ScNbO4 (scandium niobium oxide) (P2_1), wavelength: 193
functional: hybrid DFT (HSE06)
n(193 nm, HSE06): 2.42
Δn at 193 nm (HSE06 bands): 0.199

Tl3BiF6 (thallium bismuth fluoride) (P2_1/c), wavelength: 193
functional: hybrid DFT (HSE06)
n(193 nm, HSE06): 1.86
Δn at 193 nm (HSE06 bands): 0.218

RbFeF6 (rubidium iron fluoride) (R-3), wavelength: 193
functional: hybrid DFT (HSE06)
n(193 nm, HSE06): 2.16
Δn at 193 nm (HSE06 bands): 0.079

BaLa2MnS5 (barium lanthanum manganese sulfide) (I4/mcm), wavelength: 193
functional: hybrid DFT (HSE06)
n(193 nm, HSE06): 2.33
Δn at 193 nm (HSE06 bands): 0.328

PbLa2S4 (lead lanthanum sulfide) (I-42d), wavelength: 193
functional: hybrid DFT (HSE06)
n(193 nm, HSE06): 1.94
Δn at 193 nm (HSE06 bands): 0.062

paraelectric LiNbO3, wavelength: 193
functional: hybrid DFT (HSE06)
n(193 nm, HSE06): 2.41
Δn at 193 nm (HSE06 bands): 0.262

Tl3MoF6 (thallium molybdenum fluoride) (C2/m), wavelength: 193
functional: hybrid DFT (HSE06)
n(193 nm, HSE06): 1.97
Δn at 193 nm (HSE06 bands): 0.542

Li3LuAt6 (C2/m), wavelength: 193
functional: hybrid DFT (HSE06)
n(193 nm, HSE06): 2.35
Δn at 193 nm (HSE06 bands): 0.254